[HSE06 with spin–orbit coupling] B6C (R-3m, No. 166), hole carriers: max. power factor/τ (T = 300 K) = 54 ×10¹⁰ W/(m K² s), max. power factor/τ (T = 600 K) = 94 ×10¹⁰ W/(m K² s), max. power factor/τ (T = 900 K) = 110 ×10¹⁰ W/(m K² s)
[HSE06 with spin–orbit coupling] Al5W (P6_322, No. 182), hole carriers: max. power factor/τ (T = 300 K) = 0.027 ×10¹⁰ W/(m K² s)
[HSE06 with spin–orbit coupling] ordered SnSe0.2S0.8 (C2/m, No. 12), hole carriers: maximum PF/τ at 900 K with a Seebeck coefficient of at least 100 μV/K in magnitude = 60 ×10¹⁰ W/(m K² s)
[HSE06 with spin–orbit coupling] dirubidium chromate (Pnma, No. 62), hole carriers (remark: The holes are so heavy that they may hop rather than move in bands, which the calculation assumes): max. power factor/τ (T = 300 K) = 8.4 ×10¹⁰ W/(m K² s), max. power factor/τ (T = 600 K) = 8.2 ×10¹⁰ W/(m K² s), max. power factor/τ (T = 900 K) = 6.9 ×10¹⁰ W/(m K² s)
[HSE06 with spin–orbit coupling] 2H-calcium digermanide, hole carriers: max. power factor/τ (T = 900 K) = 3.1 ×10¹⁰ W/(m K² s)
[r2SCAN with spin–orbit coupling] magnesium monosulfide (R3m, No. 160), conduction electrons: maximum PF/τ at 600 K with a Seebeck coefficient of at least 100 μV/K in magnitude = 7.2 ×10¹⁰ W/(m K² s), maximum PF/τ at 900 K with a Seebeck coefficient of at least 100 μV/K in magnitude = 30 ×10¹⁰ W/(m K² s)
[HSE06 with spin–orbit coupling] CaZnOS (P63mc), holes: max. power factor/τ (T = 300 K) = 9.7 ×10¹⁰ W/(m K² s), max. power factor/τ (T = 600 K) = 27 ×10¹⁰ W/(m K² s), max. power factor/τ (T = 900 K) = 46 ×10¹⁰ W/(m K² s)
[r2SCAN with spin–orbit coupling] diantimony tritelluride (P-3m1, No. 164), conduction electrons (remark: The undoped crystal's own electrons and holes change the coefficient by 10 μV/K or more up to 10¹⁸ per cm³ at 300 K, up to 10¹⁹ at 600 K and up to 10²⁰ at 900 K, and the second set's often at heavier doping and lower temperature too. Those values hang on the gap, and on giving electrons and holes the same relaxation time. r2SCAN usually makes a gap too narrow. HSE06 gives these bands a gap of 0.16 eV): max. power factor/τ (T = 900 K) = 89 ×10¹⁰ W/(m K² s)
[r2SCAN with spin–orbit coupling] In3SbS6 (P21/m), electrons: max. power factor/τ (T = 900 K) = 40 ×10¹⁰ W/(m K² s)
[HSE06 with spin–orbit coupling] Bi2O21S6 (P-1, No. 2), hole carriers (remark: The holes are so heavy that they may hop rather than move in bands, which the calculation assumes): max. power factor/τ (T = 600 K) = 2.0 ×10¹⁰ W/(m K² s)
[r2SCAN with spin–orbit coupling] CaSb2Te4 (R-3m, No. 166), conduction electrons (remark: The undoped crystal's own electrons and holes change the coefficient by 10 μV/K or more up to 10¹⁸ per cm³ at 600 K and up to 10¹⁹ at 900 K, and the second set's often at heavier doping and lower temperature too. Those values hang on the gap, and on giving electrons and holes the same relaxation time. r2SCAN usually makes a gap too narrow. HSE06 gives these bands a gap of 0.53 eV): maximum PF/τ at 600 K with a Seebeck coefficient of at least 100 μV/K in magnitude = 7.6 ×10¹⁰ W/(m K² s), maximum PF/τ at 900 K with a Seebeck coefficient of at least 100 μV/K in magnitude = 21 ×10¹⁰ W/(m K² s)
[HSE06 with spin–orbit coupling] cubic caesium lithium molybdate, conduction electrons: max. power factor/τ (T = 300 K) = 18 ×10¹⁰ W/(m K² s), max. power factor/τ (T = 600 K) = 31 ×10¹⁰ W/(m K² s), max. power factor/τ (T = 900 K) = 34 ×10¹⁰ W/(m K² s)